DFT results

formula, case, method, remark, distance from 4-fold coordinated gallium to the nearest sulfur atom [Å], largest Ga-S separation within the 4-atom coordination shell of Ga [Å], distance from 6-fold coordinated indium to the nearest sulfur atom [Å], largest In-S separation within the 6-atom coordination shell of In [Å]
"α-In2Se3-type monolayer GaInS3 (S-Ga-S-In-S, bottom to top)", "polar starting point (bottom metal in tetrahedra, top metal in octahedra), relaxed", r2SCAN+rVV10, not checked against measurements, 2.19, 2.37, 2.50, 2.73